DFT-HSE06 run on ordered BaTe0.75Se0.25 in Im-3m, cubic (remark: doubtful: the cell and its end members may not have kept one structure) finished: energy of mixing from BaTe and BaSe in the Pm-3m structure = 24.05 meV/atom